Within DFT (PBEsol), the (110) intermetallic Mn3Fe4 surface (space group C2/m) (7.6 Å film) is found to have a mean distance to the closest neighbouring atom of 2.317 Å, a height difference between the highest and lowest nuclei in the film of 6.822 Å and a smallest interatomic separation of 2.242 Å. the (10-10) Y3AsS2 surface (space group P-3m1) (13.6 Å film) was studied in r2SCAN meta-GGA, where its mean distance to the closest neighbouring atom equals 2.732 Å, its height difference between the highest and lowest nuclei in the film equals 12.41 Å and its smallest interatomic separation equals 2.608 Å. A free-standing 2D crystal of Pt3TeS4Se (space group R3) (1 layer) was studied in HSE06+D3, where its mean distance to the closest neighbouring atom equals 2.413 Å, its out-of-plane distance between the outermost atoms equals 2.725 Å and its cell parameter a equals 6.245 Å. Within r2SCAN meta-GGA, the (110) intermetallic YScAuAg surface (space group F-43m) (9.8 Å film) is found to have a mean distance to the closest neighbouring atom of 2.841 Å, a height difference between the highest and lowest nuclei in the film of 8.031 Å and a smallest interatomic separation of 2.796 Å.